DFT results

With ωB97M-V/SMD//B3LYP-D4 with no outer waters, we obtain for the aqueous [As(C₄H₄O₆)(OH)] complex (trigonal pyramidal, singlet, ligand bound by 1 alcohol O and 1 carboxyl O, protonated at alcohol O and carboxyl O; ligand, in any protonation state: L-tartrate) an intrinsic atomic orbital charge on As of 1.43 e, an intrinsic atomic orbital charge on the L-tartrate ligand of -0.98 e, an intrinsic atomic orbital charge on the hydroxide ligand of -0.45 e and an intrinsic atomic orbital charge on the most positive H of 0.435 e.
Calculations on aqueous [AsCl(OH)2] (trigonal pyramidal, singlet) with ωB97M-V/SMD//B3LYP-D4 with no outer waters yield an intrinsic atomic orbital charge on As of 1.27 e, an intrinsic atomic orbital charge on the Cl ligand of -0.44 e, a mean intrinsic atomic orbital charge per hydroxide ligand of -0.42 e and an intrinsic atomic orbital charge on the most positive H of 0.408 e.
Calculations on aqueous [AsO4]³⁻ (tetrahedral, singlet) with ωB97M-V/SMD//B3LYP-D4 with no outer waters yield an intrinsic atomic orbital charge on As of 2.00 e and a mean intrinsic atomic orbital charge per oxo ligand of -1.25 e.
With ωB97M-V/SMD//B3LYP-D4 with no outer waters, we obtain for [AsO₂(HO₂)₂(OH)]²⁻ dissolved in water (trigonal bipyramidal, singlet, ligand bound by 2 O, protonated at O ×2; ligand, in any protonation state: peroxide) an intrinsic atomic orbital charge on As of 2.04 e, a mean intrinsic atomic orbital charge per HO2 ligand of -0.70 e, a mean intrinsic atomic orbital charge per oxo ligand of -1.09 e, an intrinsic atomic orbital charge on the hydroxide ligand of -0.47 e and an intrinsic atomic orbital charge on the most positive H of 0.405 e.